Calculated properties

Mn2SiTeO7 (space group Cm, #8), -2.4% biaxial strain in the (001) plane | PBEsol | largest spin moment on one atom: 3.633 μB | energy relative to the unstrained cell: 8.903 meV/atom | mean in-plane stress, positive in tension: -4.936 GPa
cobalt nickel phosphide CoNi2P3 (space group Cmc2_1, #36) | PBE | largest spin moment on one atom: 0.000 μB